When Br⁻ formation from gaseous ReBr₃ by electron-induced ion-pair dissociation, leaving ReBr₂⁺ is calculated with CCSD(T)//ωB97X-D3(BJ) (remark: not checked against measurements), the thermochemical onset at 0 K is 8.11 eV.

When the gas-phase reaction Nb(NtBu)(NEt2)3 + NH3 → Nb(NtBu)(NH2)(NEt2)2 + HNEt2 is calculated with ωB97M(2)//PBE0-D3(BJ) (remark: not checked against measurements), the ΔrH(298 K) is 11.3 kJ mol⁻¹.

We ran rev-vdW-DF2 with spin-orbit coupling on a 4-layer stack of BN in Ab Bc Cb Bc stacking (stacking notation starts at the bottom, capitals mark anions) (remark: not checked against measurements) and found that its K-point valence band edge referenced to the upper vacuum level is -5.900 eV, its layer 1 contribution to the VBM (layers counted from the bottom) is 100 %, its layer 2 contribution to the VBM (layers counted from the bottom) is 0.00 %, its layer 3 contribution to the VBM (layers counted from the bottom) is 0.00 %, its layer 4 contribution to the VBM (layers counted from the bottom) is 0.00 % and its E_C(M) − E_vac,top is -1.786 eV.

When SiMe3(NMe2) adsorbed on hydroxylated monoclinic ZrO2(-111), with 4.5 bridging OH per nm² (coverage 0.75 per nm², intact) is calculated with HSE06-D3//r²SCAN+rVV10 (remark: not checked against measurements; a bond of the surface opens), the binding energy to the surface (negative if bound) is -1.16 eV.

We ran PBEsol (partly with r²SCAN force constants) + T-matrix and Boltzmann transport on Bi_C in diamond (carbon) (N_defect = 1e20 cm^-3, charge state +1, free-carrier scattering omitted) (remark: the same calculation in r2SCAN missed its lab check on dopants that give free carriers; from a small supercell, whose images affect the defect strongly) and found that its mean phonon-defect scattering rate at 4 THz (mass perturbation only) is 50 ns⁻¹, its mean phonon-defect scattering rate at 6 THz (mass perturbation only) is 1300 ns⁻¹, its mean phonon-defect scattering rate at 8 THz (mass perturbation only) is 160 ns⁻¹, its mean phonon-defect scattering rate at 12 THz (mass perturbation only) is 67 ns⁻¹, its mean phonon-defect scattering rate at 16 THz (mass perturbation only) is 53 ns⁻¹ and its mean phonon-defect scattering rate at 24 THz (mass perturbation only) is 80 ns⁻¹.

When polar orthorhombic (Pca21) ZrO2 with Sn on 6.25% of the cation sites and uncompensated vacancies on 1.56% of the O sites (stress-free, one quasi-random Zr30Sn2O63 cell, uniform polarization reversal with oxygen crossing the cation planes, through Pbcm) is calculated with LDA (remark: not checked against measurements), the ΔE_sw (switching barrier) is 121.6 meV per formula unit, the energy offset of the reversed-polarization state from the starting state, without dopant migration is 0.3 meV per formula unit and the P_s = ΔP/2 along the c axis is 66.3 μC cm⁻².

We ran PBEsol ΔSCF on r²SCAN+rVV10 geometries on a surface Ge atom (bonded to 3 Ge, and to N of the adsorbate; 0.6 Å below the adsorbate-free surface's top heavy atom) beside intact adsorbed pyridine on clean (100) surface of germanium with p(2×2) ordering of buckled dimers (adsorption density 0.78 nm⁻²) (remark: a 3p hole stands in for the 3d one) and found that its Ge 3d5/2 core-level binding energy (CLBE, from the surface's pre-adsorption vacuum level, aligned to one measured peak) is 34.14 eV and its XPS chemical shift of Ge 3d5/2 from the substrate component is 0.32 eV.

We ran ωB97M-V//ωB97X-D3(BJ) on IrCl₃ + NH₃ → IrH(NH₂)Cl₃ (gas phase, oxidative addition) and found that its Eckart tunnelling correction κ (triplet path, highest transition state, 100 °C) is 0.67, its Eckart tunnelling correction κ (triplet path, highest transition state, 200 °C) is 0.70, its Eckart tunnelling correction κ (triplet path, highest transition state, 300 °C) is 0.72 and its Eckart tunnelling correction κ (triplet path, highest transition state, 400 °C) is 0.75.